First-principles data

At the DFT-r2SCAN level, a sheet of ZrS2 shows a calculated minimum vertical band gap of 2.037 eV.
At the M06-SX level, rhombohedral Te<sub>2</sub>Se (#160) (external pressure of 0.5 GPa) shows a calculated minimum vertical band gap of 1.174 eV.
At the HSEsol level, trigonal ScBN<sub>2</sub> (#156) shows a calculated minimum vertical band gap of 3.119 eV and a harmonic average of the effective mass of holes over crystal directions of 1.044 m_e.
At the DD-RSH-CAM level, C3H9ClSi (P21/m) (at 1.5 GPa) shows a calculated minimum vertical band gap of 9.818 eV.